{"formula": "H2InRb", "sg": "Pnma, No. 62", "xc": "DFT-r2SCAN", "magnitude of e²qQ/h at the In site [MHz]": 137, "highest nuclear quadrupole resonance frequency of indium [MHz]": 22.8}